[LDA] Hf₃MoZr₂C₂N₄ [Amm2, #38]: density of states within about 0.4 eV of the Fermi energy = 0.383 states/eV per atom, largest on-site spin moment = 0.276 Bohr magnetons
[GGA-PBEsol] Pt₃SiGe [Cmcm, #63]: density of states within about 0.4 eV of the Fermi energy = 0.371 states/eV per atom, G_VRH = 58.04 GPa, Young's modulus (Voigt–Reuss–Hill average) = 159.2 GPa, maximum zone-centre vibrational frequency of the computational cell = 366.5 1/cm, excess enthalpy over a mechanical mixture of Cmcm Pt₃Ge₂ and Cmcm Pt₃Si₂ = -12.63 meV per atom, Poisson's ratio (Voigt–Reuss–Hill average) = 0.371
[WC] Hf₄Ga₃Si₅ [Cm, #8]: density of states within about 0.4 eV of the Fermi energy = 0.330 states/eV per atom
[HSE] LaHf₂Zn₃In₆ [C2/m, #12]: density of states within about 0.4 eV of the Fermi energy = 0.287 states/eV per atom, maximum zone-centre vibrational frequency of the computational cell = 205.2 1/cm
[r²SCAN] CaCuZn₂Sn [Fmm2, #42] (remark: doubtful: it relaxed to a cell whose proportions differ from the given one's by over 8%): density of states within about 0.4 eV of the Fermi energy = 0.373 states/eV per atom, maximum zone-centre vibrational frequency of the computational cell = 215.6 1/cm
[GGA-PBEsol] Y6Ge3Se2S [C2/m], +0.75% biaxial strain in the (001) plane: density of states within about 0.4 eV of the Fermi energy = 0.285 states/eV per atom, strain energy per atom = 0.959 meV per atom, average of the two in-plane principal stresses (tension taken as positive) = 0.895 GPa
[HSEsol] YTiB₄ [Pmmm, #47], superlattice, 1/1 stacking: density of states within about 0.4 eV of the Fermi energy = 0.183 states/eV per atom
[HSE] LaAg₂Si₂ [Fmmm, #69]: density of states within about 0.4 eV of the Fermi energy = 0.217 states/eV per atom
[r²SCAN+rVV10] Ir₃Te₈ [R-3, #148]: density of states within about 0.4 eV of the Fermi energy = 0.320 states/eV per atom
[OFR2] omega-tungsten diboride: density of states within about 0.4 eV of the Fermi energy = 0.271 states/eV per atom
[GGA-PBEsol] Nb₁₁Os [Immm, #71], external pressure of 6 GPa: density of states within about 0.4 eV of the Fermi energy = 1.037 states/eV per atom
[GGA-PBEsol] C₂NbMo₃ [P-3m1, #164]: density of states within about 0.4 eV of the Fermi energy = 0.447 states/eV per atom, G_VRH = 153.9 GPa, Young's modulus (Voigt–Reuss–Hill average) = 389.1 GPa, C11 = 507.9 GPa, C12 = 131.4 GPa, C13 = 178.4 GPa
[GGA-PBEsol] Ge₄Sn₂SiC [Pm, #6]: density of states within about 0.4 eV of the Fermi energy = 0.246 states/eV per atom, G_VRH = 28.70 GPa, Young's modulus (Voigt–Reuss–Hill average) = 75.58 GPa, maximum zone-centre vibrational frequency of the computational cell = 507.2 1/cm, excess enthalpy over a mechanical mixture of Pm Ge₄Si₃C and Pm Ge₄Sn₃C = 70.23 meV per atom, Poisson's ratio (Voigt–Reuss–Hill average) = 0.317
[GGA-PBEsol] Nb₄Au [Fmmm, #69]: density of states within about 0.4 eV of the Fermi energy = 0.905 states/eV per atom, maximum zone-centre vibrational frequency of the computational cell = 240.1 1/cm
[HSE] MgGa₅O₈ [F-43m, #216]: density of states within about 0.4 eV of the Fermi energy = 0.074 states/eV per atom
[HSE] La4SnSe3 [I4/mmm]: density of states within about 0.4 eV of the Fermi energy = 0.353 states/eV per atom